DFT results

CuAu-I ordered In0.5Ga0.5As (P-4m2, no. 115), defect pair of Si replacing In and an In vacancy defect (SiIn–VIn), net charge -2 e, In/Ga ordering on alternate (001) planes, unlike the near-random real alloy
functional: DFT-r2SCAN
Q_As (Bader, single atom at r = 4.0 Å from the defect centre): -0.54 e
Q_As (Bader, single atom at r = 4.3 Å from the defect centre): -0.76 e
In Bader charge (mean of 2 atoms, 4.5 Å from defect centre): 0.68 e
Ga Bader charge (mean of 4 atoms, 5.4 Å from defect centre): 0.64 e
Q_In (Bader, single atom at r = 6.0 Å from the defect centre): 0.68 e

zinc-blende GaAs (F-43m, no. 216), defect pair of Zn replacing Ga and a H interstitial (Zn_Ga–H_i), charge 0, atom: As with 1 H at 1.52 Å and 3 Ga at 2.46 Å, 1.5 Å from the defect
functional: DFT-r2SCAN
ground-state q_Bader(As): -0.23 e
Δq_Bader(As) relative to the pristine bulk: 0.44 e

bare InAs(110) surface, surface As atom (bonded to H and 3 In; 0.4 Å below the adsorbate-free surface's top heavy atom) beside the adsorbed product of the step H2S → SH* + H* (H2S dissociates at a bond to H), surface coverage 0.64 nm⁻²
functional: r2SCAN on r2SCAN+rVV10 geometries
remark: the product may have lower forms
ground-state partial charge on As from Bader analysis: -0.34 e
Bader charge on core-ionised As, counting the hole's positive charge: -0.40 e